[RPBE at r2SCAN's lattice] HfSiO4 (I41/amd), B on Si's site next to Si on Hf's site, charge -2, Cs symmetry: mean distance from B to 2 O neighbours (for the defect's B) = 1.468 Å